Al-doped a-Ni$_{0.50}$Si$_{0.50}$/Si contact (sample 4, dopant on Si site 3 in plane 2, with 4 Si neighbors)
functional: r2SCAN (our DFT code, unrelaxed)
bulk-to-site segregation energy: -0.08 eV
electron injection barrier shift: 0.202 eV

substitutional As on Ge site 4, coordinated by 1 Ti, 1 Ge and 3 Si, in atomic layer 3 of the Si$_{0.5}$Ge$_{0.5}$/amorphous Ti$_{0.33}$(Si,Ge)0.67 interface (sample 4)
functional: HSE06+SOC
bulk-to-site segregation energy: -0.43 eV
electron injection barrier shift: -0.369 eV

B-doped a-Ti$_{0.50}$Si$_{0.50}$/Si contact (sample 5, dopant on Si site 1 in plane 5, with 4 Si neighbors)
functional: HSE06+SOC
bulk-to-site segregation energy: -0.83 eV
electron injection barrier shift: 0.978 eV

sample 1 of the Si$_{0.5}$Ge$_{0.5}$/amorphous Ti$_{0.62}$(Si,Ge)0.38 junction with Si replaced by P at site 3 of plane 1 (neighbour shell of 2 Ti, 1 Ge and 2 Si)
functional: r2SCAN (VASP, relaxed, cells: 2)
bulk-to-site segregation energy: -1.27 eV
electron injection barrier shift: -0.134 eV
volume change on adding the dopant: -2.69 Å3